Simulation summary

monoclinic RuIrSbTeS₂ (P2₁)
functional: r2SCAN+rVV10
density: 9.13 g/cc
energy above the convex hull of competing phases: 80 meV per atom
cohesion energy: 4.82 eV per atom

trigonal Sc₆PbB₁₀Bi (P3m1)
functional: r2SCAN+rVV10
calculated band gap: 0.0 eV

Mg2Ti3Pd17Au6 (P4/mmm)
functional: r²SCAN
enthalpy of formation: -0.5 eV per atom

tetragonal CsBe₄As₃ (P4/mmm)
functional: DD-RSH-CAM with spin-orbit coupling
calculated bandgap difference (lowest direct − fundamental, DD-RSH-CAM): 0.24 eV

triclinic ordered MgIn₀.₂₅Ga₁.₇₅Te₄ (P1)
functional: r²SCAN
modulus of rigidity (G): 17 GPa
E-modulus: 42 GPa

FePd6 (C2/m), (001) surface
functional: r²SCAN
work function φ: 4.7 eV

R-Nb₂O₅(001) surface
functional: r2SCAN+rVV10
depth of the valence band maximum below the vacuum level in semilocal DFT: 8.60 eV
electron affinity (semilocal DFT): 5.98 eV
experiment: Nb2O5 (phase not stated): ionisation energy = 7.79 eV, electron affinity = 4.25 eV

cubic CaCoGe₃(110) surface (Pm-3n), NM calculation
functional: r²SCAN
specific surface energy: 1.0 J/m2

WCoRu2 (Cmcm)
functional: r²SCAN
net magnetization: 0.0 Bohr magnetons per atom

tetragonal ordered LiZnGa₀.₅Al₀.₅As₂ (I-42m)
functional: r²SCAN
bulk modulus B0: 64 GPa

orthorhombic Ba₂Ga(110) surface (Pnma)
functional: r2SCAN+rVV10
work function φ: 2.4 eV

TmMg7B16 (P6/mmm)
functional: r²SCAN
remark: 4f moments left out
net magnetization: 0.0 Bohr magnetons per atom

Zr30In5CBi18 (P-31m), (10-10) surface
functional: r²SCAN
work function φ: 4.0 eV

HfCu2 (I4/mmm), (103) surface
functional: r²SCAN
work function φ: 4.3 eV

rhombohedral LaBiAl₂O₆(01-12) surface (R3)
functional: r²SCAN
specific surface energy: 1.3 J/m2

orthorhombic RuGa₂ (Fddd)
functional: r²SCAN
modulus of rigidity (G): 100 GPa
E-modulus: 254 GPa